DFT results

| compound | symmetry | case | theory | remark | result |
|---|---|---|---|---|---|
| BiSbGe$_2$O$_7$ | C2, #5 | - | PBEsol | - | formation energy per atom -1.54 eV per atom |
| Y$_2$MgTe$_4$ | C2/m, #12 | (010) facet, film 8.5 angstroms in thickness | HSE06 | - | computed minimum direct energy gap 2.533 eV |
| IrMo$_3$ | Pm-3n, #223 | Ga$_{\mathrm{Mo}}$, 1 out of 24 | r2SCAN | - | cell length a 4.965 Å; doped-site bond distance d$_{avg}$, averaged over the 14 nearest neighbours 2.870 Å; per-atom volume change ΔV/V$_0$ -0.110 % |
| dicobalt boride (Co$_2$B) | I4/mcm, #140 | F$_{\mathrm{B}}$, 1 out of 8 | r2SCAN+rVV10 | - | density of states within about 0.4 eV of the Fermi energy 0.760 states/eV per atom; near-E$_F$ spin polarization -59.12 %; net μ$_{spin}$ per cell 22.62 μB; largest local magnetic moment (spin contribution) 1.729 μB |
| Nb2WAlC2 | P63mc | Fe substituting for Al, 1 in 8 | r2SCAN | doubtful | substitution energy E$_{sub}$ 0.94 eV |
| Hf5S3Se5Te2 | P3m1 | - | OFR2 | - | density of states within about 0.4 eV of the Fermi energy 0.220 states/eV per atom |
| Sn$_3$IrCa$_3$ | C2/m, #12 | - | r2SCAN | - | density of states within about 0.4 eV of the Fermi energy 0.401 states/eV per atom |
| NbCu$_3$Se$_3$Te | R3m, #160 | V$_{\mathrm{Se}}^{0}$, 32 atoms per supercell, pure elements as reference | MACE-MPA-0 (machine-learned potential) | - | E$_f$ 3.26 eV |
| MoSi2-type Ti2Pd | I4/mmm | Pt substituting for Pd, 20% Pt | PBEsol | - | density of states within about 0.4 eV of the Fermi energy 0.751 states/eV per atom |
| TaHfSSe$_3$ | Pm, #6 | two-dimensional structure, N = 2 layers | r2SCAN+D3(BJ) | - | cleavage energy 0.41 J m-2 |
| Zn$_4$SiGeSe$_8$ | I-4, #82 | - | PET-OMAD-S (machine-learned potential) | - | G$_H$ 19.83 GPa; Hill-averaged Young's modulus 52.47 GPa; maximum zone-centre phonon frequency ω$_{max}$ of the modelled cell 422.9 cm⁻¹; excess enthalpy over a mechanical mixture of I-42d Zn$_2$SiSe$_4$ and I-42d Zn$_2$GeSe$_4$ 0.848 meV per atom; ν (Hill average) 0.323 |
| NiBa$_3$Sb$_2$O$_9$ | P-3m1, #164 | Cu$_{\mathrm{i}}^{0}$, 30-atom supercell | r2SCANh | doubtful: the moment doesn't fit the electron count, so bands are partly filled on this k-mesh | computed maximum gap around the Fermi energy 0.439 eV; computed energy gap between occupied and unoccupied states 0.000 eV; net μ$_{spin}$ per cell 3.221 μB; largest local magnetic moment (spin contribution) 1.742 μB |